Calculated properties

When Ta2Mo3(010) in No. 69 (4.6 Å thick film) is calculated with PBE, the work function is 4.6 eV.
We ran PBEsol on a neutral vacancy on the silicon sublattice (V_Si) in YAlSi in No. 63 (vs. pure elements, 36 atoms/cell) and found that its formation energy is 1.7 eV.
When Pb substituting for Mo (next to 4 Mo and 4 W) in WMo2 in C2/m (25% Pb) is calculated with r2SCAN, the lattice constant a is 9.874 Å, the lattice constant b is 4.542 Å, the lattice constant c is 5.575 Å, the mean distance from the doped site to its 8 nearest neighbours is 2.851 Å and the change in volume per atom is 6.685 %.
We ran PBE+D3(BJ) on a 2D form of Mg2H2O3 in No. 164 (3 layers thick) and found that its ionization potential is 3.8 eV.